r2SCAN ΔSCF on r2SCAN+rVV10 geometries run on ruthenium (0001) bearing a complete H adlayer in the fcc positions, C atom (bonded to 3 H and C; one of 2 alike) of intact adsorbed 3-hexyne, adsorbed at an areal density of 0.99/nm² (remark: not checked against measurements; at best metastable, as a reacted form is lower; a bond of the surface opens) finished: core-level C 1s binding-energy shift (relative to C bonded to 3 H and C in gaseous hexyne, after adding the adsorbate-free surface's work function) = -0.98 eV, initial-state part of the C 1s shift (relative to C bonded to 3 H and C in gaseous hexyne, after adding the adsorbate-free surface's work function) = 0.82 eV, final-state (screening) part of the C 1s shift (relative to C bonded to 3 H and C in gaseous hexyne, after adding the adsorbate-free surface's work function) = -1.80 eV
HSE06 ΔSCF on r2SCAN+rVV10 geometries run on SiO₂(101) (α-cristobalite, single SiOH: 4.9 nm⁻²), C atom (in CH3Cl2HfO; bonded to 3 H and O) of the adsorbed product of the step O-HfCl3* + MeOH → O-HfCl2(OMe)* + HCl (earlier: HfCl4 binds at O-H and loses Cl as HCl), adsorbed at an areal density of 0.61/nm² (remark: not checked against measurements; the product may have lower forms) finished: C 1s ΔBE vs. C bonded to 3 H and O in MeOH gas = -0.50 eV
PBEsol ΔSCF on r2SCAN+rVV10 geometries run on clean m-HfO₂(1̄11), C atom (bonded to 3 H and C; 2.2 Å above the adsorbate-free surface's top heavy atom; one of 2 alike) of intact adsorbed GaEt3, adsorbed at an areal density of 0.76/nm² (remark: not checked against measurements) finished: C 1s XPS chemical shift vs. C bonded to 3 H and one C in gaseous TEGa = -1.07 eV
RPBE ΔSCF on r2SCAN+rVV10 geometries run on clean Mo(110) surface, C atom (bonded to H and 2 C) of intact adsorbed Pt(MeCp)Me3, adsorbed at an areal density of 0.89/nm² (remark: not checked against measurements; partly dissociated, with a bond stretched by over 18%) finished: core-level C 1s binding-energy shift (relative to C bonded to H, 2 C and Pt in gaseous Pt(MeCp)Me3, 1.43, 1.43 and 2.33 Å from its heavy neighbours, after adding the adsorbate-free surface's work function) = -1.75 eV
r2SCAN ΔSCF on r2SCAN+rVV10 geometries run on hydroxylated α-Al2O3(0001), with 15.3 bridging OH per nm², C atom (in C4H10Ga; bonded to 2 H, C and Ga; one of 2 alike) of the adsorbed product of the step O-H* + GaEt3 → O-GaEt2* + C2H6, coverage 0.73 per nm² (remark: not checked against measurements; the product may have lower forms) finished: core-level C 1s binding-energy shift (relative to C bonded to 2 H, C and Ga in gaseous GaEt3) = -1.84 eV, initial-state part of the C 1s shift (relative to C bonded to 2 H, C and Ga in gaseous GaEt3) = -1.00 eV, final-state (screening) part of the C 1s shift (relative to C bonded to 2 H, C and Ga in gaseous GaEt3) = -0.84 eV
r2SCAN ΔSCF on HSE06 geometries run on N-incorporated SiO₂ on the polar surfaces of 4H-SiC, C atom (bonded to 4 Si at 1.85 to 1.97 Å; 3.7 Å from the defect's centre; 3.9 Å into the 4H-SiC from the interface at the Si face (0001) of 4H-SiC) at interstitial H (charge -1; 2.5 Å into the 4H-SiC from the interface at the Si face (0001) of 4H-SiC) in a stack (remark: atoms' shifts narrowly missed their lab check; one small model of the interface) finished: ΔBE(C 1s) vs. the interior average of defect-free 4H-SiC = -0.82 eV
r2SCAN ΔSCF on r2SCAN+rVV10 geometries run on clean (110) surface of NiAl, C atom (bonded to 3 H and N; one of 3 alike) of intact adsorbed AlH3(NMe3), adsorbed at an areal density of 1.08/nm² (remark: not checked against measurements; the hole is probably overscreened in this small cell; a charge-transfer final state, so the main line may lie higher) finished: core-level C 1s binding-energy shift (relative to C bonded to 3 H and N in gaseous AlH3(NMe3), after adding the adsorbate-free surface's work function) = -0.08 eV, final-state (screening) part of the C 1s shift (relative to C bonded to 3 H and N in gaseous AlH3(NMe3), after adding the adsorbate-free surface's work function) = -1.43 eV
PBEsol ΔSCF on r2SCAN+rVV10 geometries run on adsorbate-free β-Si₃N₄(0001), C atom (in C2H5O; bonded to 2 H, O and C) of reacted EtOH (split into C2H5O (on Si) and H (on N)), adsorbed at an areal density of 0.67/nm² (remark: not checked against measurements; the surface is metastable, as it has a lower form; other products may be lower) finished: core-level C 1s binding-energy shift (relative to C bonded to 2 H, O and C in gaseous EtOH) = -1.04 eV
r2SCAN ΔSCF on r2SCAN+rVV10 geometries run on dimerized Si(100) (2×1) fully covered by OH/H pairs, one per dimer, with the OH groups in line along one side of the row, C atom (in C4F5; bonded to 2 F and C; 1.1 Å above the adsorbate-free surface's top heavy atom) of reacted hexafluorobutadiene (split into C4F5 (on Si) and F (on Si)), adsorbed at an areal density of 0.85/nm² (remark: not checked against measurements; other products may be lower; less sure, as electrons probably drifted into a level that the hole pulls down) finished: C 1s core-level shift with respect to C bound to 2 F and another C in gaseous C₄F₆ = -2.46 eV, C 1s BE shift due to final-state effects (ref. C bound to 2 F and C in C₄F₆ vapour) = -2.12 eV
PBEsol ΔSCF on r2SCAN+rVV10 geometries run on clean (110) surface of RuAl, C atom (bonded to 3 C, and to Ru of the surface) of intact adsorbed Ru(EtCp)2, adsorbed at an areal density of 1.00/nm² (remark: not checked against measurements; partly dissociated, with a bond stretched by over 18%; at best metastable, as a reacted form is lower) finished: core-level C 1s binding-energy shift (relative to C bonded to 3 C and Ru in gaseous Ru(EtCp)2, after adding the adsorbate-free surface's work function) = -0.81 eV